Calculated properties

1. organosilicate glass (SiCOH) with one methyl group to each Si (modelled as Si22C22O33H66), one NO molecule: transition-state theory on rev-vdW-DF2 on r2SCAN+rVV10 geometries (remark: not checked against measurements; the glass is a bond-switching model; the search can miss sites where the gas takes an electron or reacts; uncertain by an order of magnitude or more; a real film may be far more permeable; in some cells the gas only turns or shifts at the saddle, or the barrier is only a lower bound for its path, or a lower path may be missing, or what the saddle joins is unconfirmed, or the top is approximate, as no saddle converged, or one of the path's saddles is unconfirmed, so the barrier may be too low) common logarithm of the infinite-dilution permeability in mol m⁻¹ s⁻¹ Pa⁻¹ at T = 25 °C (median of 5 supercells) -17.9, common logarithm of the infinite-dilution permeability in mol m⁻¹ s⁻¹ Pa⁻¹ at T = 200 °C (median of 5 supercells) -16.8, common logarithm of the infinite-dilution permeability in mol m⁻¹ s⁻¹ Pa⁻¹ at T = 400 °C (median of 5 supercells) -16.1
2. the gas-phase ligand exchange HfH2(CH3O)2 + SiH4 → HfH3(CH3O) + SiH3OCH3: ωB97X-D3(BJ) reacting Hf-O bond length in reactant 1 1.91 Å, Mayer bond order of the first reactant's reacting hafnium–oxygen bond 1.07, q(Hf) (Hirshfeld, reactant 1) 0.74 e, d(Si–H) of the reacting bond in the second reactant 1.48 Å, MBO(Si–H) for the reacting bond in the second reactant 0.96, silicon partial charge in reactant 2 (Hirshfeld scheme) 0.29 e
3. Sc adatom on free-standing monolayer 2H-MoSe2: HSE06 hybrid DFT (remark: the same atoms are lower as another defect; such values missed their lab check) (0/+) donor level above the valence band 1.30 eV, (0/+) donor level below the conduction band 0.67 eV, ε(+1/0) − E_vac -4.42 eV
4. C-type O3Y2, Y-site Cu, Y site in a shell of 6 O, mean radius 2.28 Å, charge states +1 and 0 with net moments of 1 μB and 2 μB respectively, the +1 state being metastable: HSE06 hybrid DFT (remark: may be a broken-symmetry spin state; the host also self-traps holes; such barriers missed their lab check, and real ones can be far lower) classical hole-capture energy barrier from the crossing of the configuration-coordinate curves, initial charge 0 0.04 eV, Marcus barrier for hole capture in charge state 0 0.06 eV
5. AlAs (F-43m) with Ge on 3.12% of the As sites (6.8×10²⁰ cm⁻³), periodic array of neutral dopants, at the undoped r2SCAN lattice, no spin-orbit coupling: HSE06 on r2SCAN geometries (remark: not checked against measurements) doping-induced energy shift of the lowest VBM sublevel, minority spin -0.358 eV, spectral weight of the lowest VBM-derived level (minority spin) 24 %, doping-induced shift of the second-lowest level of the split valence band edge (minority spin) 0.278 eV, minority-spin spectral weight of the second-lowest VBM sublevel 75 %
6. gaseous MnS2, name: manganese disulfide: G0W0@ωB97X-D3(BJ)//ωB97X-D3(BJ) (remark: not checked against measurements; spin-contaminated) binding energy of occupied level 7 counted down from the HOMO, degenerate levels counted once 13.4 eV, binding energy of occupied level 8 counted down from the HOMO, degenerate levels counted once 13.6 eV, binding energy of occupied level 9 counted down from the HOMO, degenerate levels counted once 13.7 eV, binding energy of occupied level 10 counted down from the HOMO, degenerate levels counted once 20.3 eV, binding energy of occupied level 11 counted down from the HOMO, degenerate levels counted once 20.7 eV, binding energy of occupied level 12 counted down from the HOMO, degenerate levels counted once 21.5 eV
7. Si dangling bond (backed by two N and one O) near the interface of SiO2 on Si3N4, 0.7 Å into the amorphous Si3N4 from interface 2, total charge +1, reaction: Si-H → bare Si + H on a nearby anion: r2SCAN + transition-state theory with a kT/h prefactor (remark: one path at one site in one model; not checked against measurements) base-10 logarithm of the reverse rate constant (s⁻¹) including zero-point energy at 125 °C -15.3, base-10 logarithm of the reverse rate constant (s⁻¹) including zero-point energy at 400 °C -3.6
8. monoclinic HfO2 in P21/c, Ba on Hf's site next to interstitial H, charge -3, on the O site with 3 Hf at 2.04 to 2.14 Å, atom: Ba with 7 O at 2.37 to 2.70 Å and 1 H at 2.57 Å, part of the defect: r2SCAN meta-GGA ground-state partial charge on barium from Bader analysis 1.54 e
9. bare, unpassivated (110) In0.5Ga0.5As, O atom (bonded to O, and to As of the surface) of intact adsorbed O3, surface concentration Γ = 0.69 nm⁻²: r2SCAN ΔSCF on r2SCAN+rVV10 geometries (remark: not checked against measurements; the alloy is an ordered stand-in; at best metastable, as a reacted form is lower; less sure, as electrons probably drifted into a level that the hole pulls down) chemical shift ΔEb of the oxygen 1s binding energy relative to oxygen bonded to oxygen in O3 vapour -5.11 eV, final-state contribution to the O 1s core-level shift relative to O bonded to O in gas-phase O3 -3.86 eV
10. rhombohedral AlLaO3 in R-3c, #167, Hf–H defect pair (Hf_Al–H_i), charge +1, C1 symmetry, local vibrational mode: the highest of 4, an asymmetric La-H-La stretch: r2SCAN meta-GGA (remark: may depend on the cell's size and k-points) harmonic frequency 1124 1/cm, harmonic vibrational frequency of the deuterated defect (H → D) 815 1/cm
11. GaN(10-10) fully covered by NH2 on the top Ga sites and H on the top N sites, one per site, reaction NH2* + N2H4 → NHNH2* + NH3 (surface group's replacement), lateral cell area of 0.99 nm²: r2SCAN+rVV10 (remark: not checked against measurements; a lower path may exist) activation barrier from the adsorbed state 1.79 eV, TS energy vs. separated reactants 1.19 eV, activation energy of the reverse reaction starting from the adsorbed products 1.63 eV
12. SiH2I2* scission to SiH2I* + I* on Si-terminated IrSi (011) (axis convention b < a < c) precovered by 19.1 Ir nm⁻², lateral cell area: 1.57 nm²: harmonic transition-state theory on RPBE//rev-vdW-DF2 (remark: it may split as it lands; the surface itself rearranges; the saddle is mainly another motion than the bond's breaking) log₁₀ of the forward rate constant kf (s⁻¹) at 200 °C 9.1, log₁₀ of the forward rate constant kf (s⁻¹) at 300 °C 9.7, log₁₀ of the forward rate constant kf (s⁻¹) at 400 °C 10.1
13. the gas-phase ligand exchange Rh(acac)(cod) + SiCl4 → Rh(cod)Cl + SiCl3OC(CH3)(CHC(CH3)(O)), acac: acetylacetonate, cod: 1,5-cyclooctadiene: ωB97X-D3(BJ) distance between the newly bonded Rh and Cl atoms in the first product 2.27 Å, Mayer bond order of the new Rh-Cl bond in the first product 0.83, Hirshfeld charge of Rh in the first product 0.36 e, length of the new silicon–oxygen bond in the second reaction product 1.72 Å, Mayer's bond order for the new silicon-oxygen bond in the second-listed product 1.65, q(Si) (Hirshfeld, second product) 0.38 e
14. pristine β-Si3N4(0001), surface N atom (bonded to H and 2 Si; 0.4 Å below the adsorbate-free surface's top heavy atom; one of 2 alike) beside reacted SiH2(NHtBu)2 (split into C8H19N2Si (on N and Si), H (on Si) and 2 × H (on N)), surface concentration Γ = 0.67 nm⁻²: PBEsol ΔSCF on r2SCAN+rVV10 geometries (remark: its lab check passed, but had no case like this; the surface is metastable, as it has a lower form; other products may be lower) EB(N 1s) (adsorbate-free surface E_vac = 0, calibrated to one experimental line) 403.00 eV, nitrogen 1s core-electron binding energy shift (ΔCEBE) from the same level in the substrate 0.19 eV
15. As vacancy with added NH near the interface of Al2O3 on cation-terminated In0.5Ga0.5As(001), 2.0 Å beneath interface 1 in In0.5Ga0.5As, upper cation-terminated (001) In0.5Ga0.5As–Al2O3 interface: TASK (remark: one site in one model; shallow levels aren't counted) q (E_VBM ≤ EF ≤ E_CBM, In0.5Ga0.5As) 1 e
16. otherwise chlorine-covered germanium (001)-(2×1) surface, reaction C2H4(g) → C2H4* (addition to dangling bonds; one C atom bonds to each site) at the two atoms of one dimer (bare Ge and bare Ge), lateral cell area of 2.56 nm²: r2SCAN+rVV10 TS bond distance C-Ge, shorter of the two bonds formed in the reaction 2.16 Å, TS bond distance C-Ge, longer of the two bonds formed in the reaction 2.85 Å, lower-bound estimate of the transition structure's imaginary frequency 145 1/cm
17. alpha-Al2O3 in R-3c, C on Al's site next to Y on Al's site, charge 0, spin 1/2, about C1 symmetry, nucleus: C with 3 O at 1.38 to 1.39 Å, part of the defect and with the most spin: HSE06 hybrid DFT ¹³C hyperfine A-tensor eigenvalue closest to zero 316 MHz, ¹³C hyperfine tensor eigenvalue with the second-largest absolute value 317 MHz, largest-magnitude principal value of the ¹³C hyperfine tensor 552 MHz, core contribution to A_iso(¹³C) -85.0 MHz
18. aqueous conversion of [Ta(C4H3O6)(OH)4]²⁻ (octahedral, singlet, ligand bound by 1 alcohol O and 1 carboxyl O, protonated at alcohol O) to [TaO(C4H3O6)(OH)2]²⁻ (octahedral, singlet, ligand bound by 1 alcohol O and 2 carboxyl O, protonated at alcohol O), balanced by liquid water; ligand, in any protonation state: L-tartrate: ωB97M-V/SMD//B3LYP-D4 with 12 explicit outer waters and a learned potential's vibrations (remark: not checked against measurements; unsure by about 10 kJ/mol) ΔG° at 25 °C 0.0 kJ mol⁻¹
19. O vacancy with 2 N in place of 2 O beside it near the interface of orthorhombic HfO2(100) on amorphous SiO2, in o-HfO2, 0.3 Å away from interface 1: HSE06 hybrid DFT (remark: one site in one model; the defect moves or rebonds away from this site; this method missed its lab check) isotropic hyperfine coupling constant A_iso of the 29Si nucleus with the most spin density, charge state -1 -457.3 MHz
20. amorphous InGaO_x (In/Ga = 1/5), O atom (bonded to 1 In and 2 Ga; 2.61 Å from the defect) at interstitial H (charge -1; as a hydroxyl; nearest metals Ga at 2.4 Å, In at 2.6 Å, Ga at 2.6 Å, Ga at 2.9 Å and In at 3.2 Å): HSE06 on r2SCAN geometries (remark: such values missed their lab check; a learned potential made the glass; metals trap two of the electrons, and in HSE06 such forms are almost never as stable as charge +1; includes a lasting rearrangement of the glass) ¹⁷O quadrupolar coupling constant C_Q 6.08 MHz
21. upper-layer-shifted SnSSe/ZrS2 bilayer, 5/12 of the long diagonal from AbC CbA, with SnSSe on top ordered S-Sn-Se from the bottom, lateral sites named A, B, C from below, anions in upper case, cations in lower case, layers strained to a common in-plane lattice, AbC AcB at 1/3: r2SCAN+rVV10 (remark: not checked against measurements) total energy relative to the AbC AcB stacking 9.88 meV per unit cell, spacing of the atomic planes bounding the van der Waals gap 3.089 Å, electrostatic potential of the top vacuum region relative to the bottom one 326.9 mV
22. Mo3Si (molybdenum silicide) in Pm-3n, #223, Ru diffusion via vacancies, occupying the Mo lattice site, associated with a missing Mo atom: RPBE on r2SCAN geometries (remark: not checked against measurements) vacancy–solute binding energy, positive for attraction 0.42 eV
23. dissociation step *Hf(NH)Br → *HfBr + *NH on the (100) facet of HfN terminated by both Hf and N: harmonic transition-state theory on rev-vdW-DF2 (remark: this method missed its lab check on barriers) log₁₀ of the forward rate constant kf (s⁻¹) at 200 °C -15.8, log₁₀ of the forward rate constant kf (s⁻¹) at 300 °C -10.7, log₁₀ of the forward rate constant kf (s⁻¹) at 400 °C -7.1, common logarithm of the rate constant of the back reaction in s⁻¹ per site, at 300 °C and unit coverages 10.1
24. Mg3CdTe4 in P-43m, Be on Mg's site, an ordered alloy: DD-RSH-CAM (remark: spin-orbit coupling matters here, and is left out; a charge may not be stable) (0/2+) transition level above the valence band 0.21 eV, (0/2+) transition level below the conduction band 3.14 eV